Computed values

With DFT (r2SCAN), we obtain for an O atom (neighbours Ga at 2.01 Å (which has 5 O), In at 2.06 Å (5 O), Zn at 2.10 Å (4 O), In at 2.19 Å (6 O); 3.85 Å from the defect) at interstitial H (charge -1; as H on metal; nearest metals In at 1.8 Å, Ga at 2.1 Å, Ga at 2.6 Å, Ga at 2.8 Å and Ga at 2.8 Å) in amorphous InGaZnO4 quenched at 3 K/ps (remark: not checked against measurements; a learned potential made the glass; usually not the lowest form at this charge; includes a lasting rearrangement of the glass; without the cell's charged background, about 0.2 eV higher per unit of positive charge; with the core hole its sign may differ) an initial-state oxygen 1s core-electron binding energy minus its mean value in the film without defects of 0.12 eV and an initial-state oxygen 1s core-electron binding energy minus that of the same atom without the defect of -0.43 eV.